Simulation summary

With scalar-relativistic ωB97M-V, we obtain for a neutral Sb atom interacting with a neutral La atom in vacuum (lowest electronic state found, relative to the separate atoms) (remark: not checked against measurements) an E_int at R = 0.35 Å of 10251.0 eV, an E_int at R = 0.4 Å of 7136.6 eV, an E_int at R = 0.45 Å of 5104.5 eV, an E_int at R = 0.5 Å of 3736.7 eV, an E_int at R = 0.6 Å of 2051.1 eV and an E_int at R = 0.7 Å of 1227.7 eV.
With PBEsol, we obtain for the Lu vacancy on the Lu-terminated C15-Al2Lu(100) surface (ideal cut, lowest-energy termination) (remark: not checked against measurements; this ideal face wouldn't be stable in equilibrium) an effective formation energy at 300 °C relative to the stoichiometric bulk crystal of -0.05 eV.
Calculations on the etch reaction HfF4(s) + 4 HBr(g) → HfBr4(g) + 4 HF(g) of HfF4 (bulk) (space group C2/c) with RPBE//r2SCAN+rVV10 (remark: only r2SCAN+rVV10 has a lab check's verdict) yield an overall reaction energy per removed atom of 1.42 eV.
Calculations on tetragonal P42/nmc HfO2 with Gd and Ta substituting 3.12% and 3.12% of the cations, respectively (stress-free, one quasi-random Hf30GdTaO64 cell) with r2SCAN+rVV10 yield an ECN(O) of 3.2 and a mean bond length of oxygen atoms of 2.133 Å.
Calculations on H at an interstitial site in amorphous In-Ga-Zn oxide (In:Ga:Zn = 5:1:3 at. ratio) (charge -1, as a hydroxyl whose O is bonded to Zn at 2.04 Å, In at 2.13 Å, In at 2.47 Å, with the next O 1.72 Å from H) with r2SCAN (remark: a learned potential made the glass; this method's wavenumbers just missed their lab check) yield a harmonic O-H stretching frequency of 3332 1/cm, an O-H bond length of 0.985 Å and a Q_B(H) of 0.60 e.
With LDA, we obtain for the polar Pca2₁ phase of Hf0.5Zr0.5O2 with 12.5 cat.% Sc and compensating vacancies on 3.12% of O sites (stress-free, one quasi-random Hf14Zr14Sc4O62 cell, uniform polarization reversal through the tetragonal structure) (remark: not checked against measurements) a barrier height for polarization switching of 20.0 meV per formula unit, an energy difference between the reversed and initial states at fixed dopant positions of 8.9 meV per formula unit and a ferroelectric polarization P_s along c, half of the total reversal 2P_s of 41.6 μC cm⁻².
With ωB97X-D3(BJ), we obtain for gaseous WSF2⁺ (doublet, cation of: difluorosulfidotungsten) a zero-point energy of 0.166 eV.
Calculations on the band of the scissor of SiH2 bonded to Cl and Si (one mode per cell) at the reacting site after the step SiH2Cl2(g) → SiH2Cl* + Cl* (at two bonded surface atoms (bare Si and bare Si)) on otherwise H-saturated Si(110) surface (1.3 nm² cell) with r2SCAN+rVV10 (remark: the product may have lower forms) yield a harmonic frequency ω of 920 1/cm and a harmonic wavenumber with deuterium substituted for hydrogen of 664 1/cm.
Calculations on Cl/Cu(100) (fcc) with one Cl adatom per cell (102 Å² surface cell) with r2SCAN + Boltzmann transport (remark: this method missed its lab check) yield a 1 − p, with p the Fuchs specularity parameter (0 for specular reflection) of 0.182, a (ρ − ρ_bulk)·d per surface of a thick film of 2.08 μΩ cm nm, a non-specular (diffuse) scattering cross section per defect of 18.0 Å² and an increase in ρt over the clean surface, normalized to 1 defect per nm² of 2.05 μΩ cm nm.
With HSE06 on r2SCAN geometries, we obtain for an O atom (bonded to 2 In and 2 Zn; 2.78 Å from the defect) at an O vacancy holding one H (charge -1; as H on metal; the missing O was bonded to 1 In, 1 Ga and 2 Zn; nearest metals Zn at 2.0 Å, In at 2.1 Å, Zn at 2.3 Å, Ga at 2.4 Å and Zn at 2.9 Å) in amorphous InGaZnO_x (In/Ga/Zn molar ratio 5/1/6) (remark: such values missed their lab check; a learned potential made the glass; it may ionize in a larger cell; metals trap two of the electrons, and in HSE06 such forms are almost never as stable as charge +1) an oxygen-17 quadrupolar coupling C_Q of 1.84 MHz.
Calculations on the gas-phase reaction MoOCl4 + Si(OOH)(OSiH3)3 → MoO(OOSi(OSiH3)3)Cl3 + HCl (second reactant: a molecular model of a hydroperoxide; surface modeled: silica) with r2SCAN-D4//ωB97X-D3(BJ) (remark: not checked against measurements; the new group bends back onto the metal, which a surface may not allow) yield a ΔH_r(T = 298 K) of -34.7 kJ/mol.
With r2SCAN+rVV10, we obtain for B4 Zn0.67Mg0.33O with 2.08% Se occupancy of the anion site (stress-free, one quasi-random Zn32Mg16O47Se cell) (remark: not checked against measurements) a unit-cell dimension a of 3.254 Å and a lattice constant c of 5.179 Å.